- tin platinum selenide SnPt2Se6 [P-3m1, trigonal]: rev-vdW-DF2 cell volume per atom 23 A^3/atom